lone C ad-atom on Ni(111) | transition-state theory on r2SCAN+rVV10 with RPBE's prefactor (remark: this method missed its lab check on barriers) | single-path hopping rate in the most favorable direction at 25 °C: 1.3e+07 s⁻¹ | single-path hopping rate in the most favorable direction at 100 °C: 2.1e+08 s⁻¹ | single-path hopping rate in the most favorable direction at 250 °C: 4.9e+09 s⁻¹ | single-path hopping rate in the most favorable direction at 400 °C: 2.9e+10 s⁻¹
a single Ru adatom on two layers of pseudomorphic Mo on W(110) | transition-state theory on r2SCAN+rVV10 (remark: not checked against measurements; the added element's arrangement is assumed) | single-path hopping rate in the most favorable direction at 25 °C: 0.73 s⁻¹ | single-path hopping rate in the most favorable direction at 100 °C: 230 s⁻¹ | single-path hopping rate in the most favorable direction at 250 °C: 160000 s⁻¹ | single-path hopping rate in the most favorable direction at 400 °C: 6e+06 s⁻¹
single Mo adatom on 3% biaxially tensile-strained Ru(0001) | transition-state theory on RPBE with r2SCAN+rVV10's prefactor (remark: not checked against measurements) | single-path hopping rate in the most favorable direction at 25 °C: 6500 s⁻¹ | single-path hopping rate in the most favorable direction at 100 °C: 350000 s⁻¹ | single-path hopping rate in the most favorable direction at 250 °C: 3.3e+07 s⁻¹ | single-path hopping rate in the most favorable direction at 400 °C: 4.1e+08 s⁻¹
a single Mo adatom on Ta(110) under 3% of biaxial tension | transition-state theory on RPBE with r2SCAN+rVV10's prefactor (remark: not checked against measurements) | single-path hopping rate in the most favorable direction at 25 °C: 4.4 s⁻¹ | single-path hopping rate in the most favorable direction at 100 °C: 1100 s⁻¹ | single-path hopping rate in the most favorable direction at 250 °C: 610000 s⁻¹ | single-path hopping rate in the most favorable direction at 400 °C: 2e+07 s⁻¹
lone Cl ad-atom on Al(111) | transition-state theory on r2SCAN+rVV10 (remark: this method missed its lab check on barriers; only a scale, as the barrier is under 3 kT) | single-path hopping rate in the most favorable direction at 400 °C: 9.1e+10 s⁻¹
isolated Mo adatom on Cu(111) with 25% Sn in the top layer | transition-state theory on r2SCAN+rVV10 (remark: not checked against measurements; functionals disagree on its spin; the added element's arrangement is assumed) | single-path hopping rate in the most favorable direction at 25 °C: 6.8e+06 s⁻¹ | single-path hopping rate in the most favorable direction at 100 °C: 8.2e+07 s⁻¹ | single-path hopping rate in the most favorable direction at 250 °C: 1.4e+09 s⁻¹ | single-path hopping rate in the most favorable direction at 400 °C: 6.7e+09 s⁻¹
lone Cu ad-atom on Ti(0001) | transition-state theory on r2SCAN+rVV10 with PBEsol's prefactor (remark: this method missed its lab check on barriers; only a scale, as the barrier is under 3 kT) | single-path hopping rate in the most favorable direction at 25 °C: 9e+11 s⁻¹ | single-path hopping rate in the most favorable direction at 100 °C: 1.1e+12 s⁻¹ | single-path hopping rate in the most favorable direction at 250 °C: 1.3e+12 s⁻¹ | single-path hopping rate in the most favorable direction at 400 °C: 1.5e+12 s⁻¹
individual Ir ad-atom on Ir(111) whose topmost layer has one in four atoms replaced by Ag | transition-state theory on r2SCAN+rVV10 (remark: not checked against measurements; the added element's arrangement is assumed) | single-path hopping rate in the most favorable direction at 25 °C: 1.1e-17 s⁻¹ | single-path hopping rate in the most favorable direction at 100 °C: 9.3e-12 s⁻¹ | single-path hopping rate in the most favorable direction at 250 °C: 5.1e-05 s⁻¹ | single-path hopping rate in the most favorable direction at 400 °C: 0.28 s⁻¹